Computed values

We ran r2SCAN+rVV10 on luzonite-type In₀.₇₅Ga₀.₂₅As in P4̄3m, No. 215 and found that its gap slope with pressure is 94.2 meV/GPa, its calculated gap slope with log volume is -5.95 eV, its calculated least direct gap slope with log volume is -5.95 eV and its hydrostatic bulk modulus is 63.1 GPa.
We ran r²SCAN on Ti₃Pt₄Si₄ (titanium platinum silicide) in Immm, No. 71 and found that its plasma frequency is 1.83 eV, its rms Fermi velocity is 1.97 ×10⁵ m/s, its resistivity times mean free path is 31.8 ×10⁻¹⁶ Ω m², its lowest plasma frequency is 1.73 eV, its highest plasma frequency is 1.96 eV and its resistivity times mean free path along best axis is 25.9 ×10⁻¹⁶ Ω m².